Simulation summary

With HSE06 ΔSCF on r²SCAN+rVV10 geometries, we obtain for a C atom (bonded to O and Mo, and to O of the surface) of intact adsorbed Mo(CO)6 on bare monoclinic HfO2(-111) (coverage 0.76 per nm²) (remark: its lab check passed, but had no case like this; less sure, as electrons probably drifted into a level that the hole pulls down) a C 1s core-level binding energy (CLBE, from the surface's pre-adsorption vacuum level, aligned to one measured peak) of 292.38 eV.